Calculated properties

methyl-terminated amorphous SiO2 with residual OH (2.8 Si-CH3 and 1.4 OH per nm²), a model of SiOCH, reaction AsH3 → AsH2* + H* (with the H going to the surface's O, opening one of the surface's Si-O bonds), 1.45 nm² of surface per supercell
functional: r2SCAN+rVV10
remark: one patch of a glass that a learned potential made; the slab may have a lower form
Bader charge of the reacting Si atom at the transition state: 3.17 e
Bader charge of the reacting O atom at the transition state: -1.56 e
Bader charge of the reacting As atom at the transition state: 0.07 e
Bader charge of the reacting H atom at the transition state: 0.54 e